Simulation summary

- Y2AgGa [Fm-3m]: r2SCAN unscreened plasma frequency 3.16 eV, RMS Fermi velocity 3.91 ×10⁵ m/s, product of electrical resistivity ρ and carrier mean free path λ 20.3 ×10⁻¹⁶ Ω m²
- VCuZn [Cmme]: r2SCAN unscreened plasma frequency 5.82 eV, RMS Fermi velocity 5.36 ×10⁵ m/s, product of electrical resistivity ρ and carrier mean free path λ 8.82 ×10⁻¹⁶ Ω m², lowest plasma frequency ωp 4.34 eV, plasma frequency along the direction where it is highest 6.62 eV, resistivity–mean free path product along the best axis 6.80 ×10⁻¹⁶ Ω m²
- Ca2CoSn2 [C2/m]: r2SCAN unscreened plasma frequency 2.04 eV, RMS Fermi velocity 2.93 ×10⁵ m/s, product of electrical resistivity ρ and carrier mean free path λ 37.7 ×10⁻¹⁶ Ω m², lowest plasma frequency ωp 1.76 eV, plasma frequency along the direction where it is highest 2.18 eV, resistivity–mean free path product along the best axis 32.0 ×10⁻¹⁶ Ω m²
- La2ZnAl7 [P4mm]: r2SCAN unscreened plasma frequency 4.37 eV, RMS Fermi velocity 5.68 ×10⁵ m/s, product of electrical resistivity ρ and carrier mean free path λ 15.9 ×10⁻¹⁶ Ω m², lowest plasma frequency ωp 4.32 eV, plasma frequency along the direction where it is highest 4.39 eV, resistivity–mean free path product along the best axis 15.4 ×10⁻¹⁶ Ω m²
- SrLaNi10 [Pmmm]: r2SCAN unscreened plasma frequency 3.74 eV, RMS Fermi velocity 3.27 ×10⁵ m/s, product of electrical resistivity ρ and carrier mean free path λ 13.6 ×10⁻¹⁶ Ω m², lowest plasma frequency ωp 3.46 eV, plasma frequency along the direction where it is highest 4.10 eV, resistivity–mean free path product along the best axis 11.1 ×10⁻¹⁶ Ω m²
- NiRh6Al5 [Cmmm]: r2SCAN unscreened plasma frequency 2.49 eV, RMS Fermi velocity 3.74 ×10⁵ m/s, product of electrical resistivity ρ and carrier mean free path λ 34.9 ×10⁻¹⁶ Ω m², lowest plasma frequency ωp 1.80 eV, plasma frequency along the direction where it is highest 3.38 eV, resistivity–mean free path product along the best axis 21.0 ×10⁻¹⁶ Ω m²
- Sr2Cu2Ga3 [C2/m]: r2SCAN unscreened plasma frequency 4.31 eV, RMS Fermi velocity 6.23 ×10⁵ m/s, product of electrical resistivity ρ and carrier mean free path λ 18.1 ×10⁻¹⁶ Ω m², lowest plasma frequency ωp 3.56 eV, plasma frequency along the direction where it is highest 4.89 eV, resistivity–mean free path product along the best axis 14.6 ×10⁻¹⁶ Ω m²
- Mg6In5 [Cmmm]: r2SCAN unscreened plasma frequency 6.25 eV, RMS Fermi velocity 9.71 ×10⁵ m/s, product of electrical resistivity ρ and carrier mean free path λ 13.2 ×10⁻¹⁶ Ω m², lowest plasma frequency ωp 5.79 eV, plasma frequency along the direction where it is highest 6.59 eV, resistivity–mean free path product along the best axis 12.2 ×10⁻¹⁶ Ω m²
- NbMnGe [Pnma]: r2SCAN unscreened plasma frequency 2.59 eV, RMS Fermi velocity 2.77 ×10⁵ m/s, product of electrical resistivity ρ and carrier mean free path λ 21.9 ×10⁻¹⁶ Ω m², lowest plasma frequency ωp 2.38 eV, plasma frequency along the direction where it is highest 2.76 eV, resistivity–mean free path product along the best axis 19.8 ×10⁻¹⁶ Ω m²
- MgIrB [P6222]: r2SCAN unscreened plasma frequency 2.02 eV, RMS Fermi velocity 2.90 ×10⁵ m/s, product of electrical resistivity ρ and carrier mean free path λ 38.3 ×10⁻¹⁶ Ω m², lowest plasma frequency ωp 2.00 eV, plasma frequency along the direction where it is highest 2.04 eV, resistivity–mean free path product along the best axis 37.4 ×10⁻¹⁶ Ω m²
- Y6RhP2Se3 [C2/m]: r2SCAN unscreened plasma frequency 2.18 eV, RMS Fermi velocity 3.06 ×10⁵ m/s, product of electrical resistivity ρ and carrier mean free path λ 35.7 ×10⁻¹⁶ Ω m², lowest plasma frequency ωp 1.67 eV, plasma frequency along the direction where it is highest 2.54 eV, resistivity–mean free path product along the best axis 28.7 ×10⁻¹⁶ Ω m²
- AgAu2SnTe4 [I-42m]: r²SCAN+rVV10 unscreened plasma frequency 3.05 eV, RMS Fermi velocity 5.02 ×10⁵ m/s, product of electrical resistivity ρ and carrier mean free path λ 29.0 ×10⁻¹⁶ Ω m², lowest plasma frequency ωp 2.92 eV, plasma frequency along the direction where it is highest 3.12 eV, resistivity–mean free path product along the best axis 27.9 ×10⁻¹⁶ Ω m²
- Ba3CaPt [P41]: r2SCAN unscreened plasma frequency 1.03 eV, RMS Fermi velocity 1.72 ×10⁵ m/s, product of electrical resistivity ρ and carrier mean free path λ 86.6 ×10⁻¹⁶ Ω m², lowest plasma frequency ωp 1.02 eV, plasma frequency along the direction where it is highest 1.03 eV, resistivity–mean free path product along the best axis 84.3 ×10⁻¹⁶ Ω m²
- SrPtGeSi [Cmcm]: r2SCAN unscreened plasma frequency 4.69 eV, RMS Fermi velocity 6.73 ×10⁵ m/s, product of electrical resistivity ρ and carrier mean free path λ 15.9 ×10⁻¹⁶ Ω m², lowest plasma frequency ωp 2.80 eV, plasma frequency along the direction where it is highest 5.88 eV, resistivity–mean free path product along the best axis 10.1 ×10⁻¹⁶ Ω m²
- HfVPd6 [P4/mmm]: r2SCAN unscreened plasma frequency 3.42 eV, RMS Fermi velocity 4.95 ×10⁵ m/s, product of electrical resistivity ρ and carrier mean free path λ 24.1 ×10⁻¹⁶ Ω m², lowest plasma frequency ωp 3.23 eV, plasma frequency along the direction where it is highest 3.50 eV, resistivity–mean free path product along the best axis 22.6 ×10⁻¹⁶ Ω m²
- Ca2Ni2O5 [Pbam]: r²SCAN+U unscreened plasma frequency 1.74 eV, RMS Fermi velocity 2.19 ×10⁵ m/s, product of electrical resistivity ρ and carrier mean free path λ 45.3 ×10⁻¹⁶ Ω m², lowest plasma frequency ωp 0.97 eV, plasma frequency along the direction where it is highest 2.68 eV, resistivity–mean free path product along the best axis 22.9 ×10⁻¹⁶ Ω m²